Computed values

Within HSE, Ba$_4$CuScHf$_2$O$_9$Se (space group P4/nmm, No. 129) is found to have a calculated E$_g$ of 2.9 eV.

NiCoSn$_2$O$_6$ (space group R$\bar{3}$, No. 148) was studied in r²SCAN+U, where its calculated E$_g$ equals 2.0 eV.

Within HSE, Cd$_2$GeS$_4$ (space group I$\bar{4}$, No. 82) is found to have a calculated E$_g$ of 2.8 eV.

Ge2O3 (space group R-3) was studied in HSE, where its calculated E$_g$ equals 4.2 eV.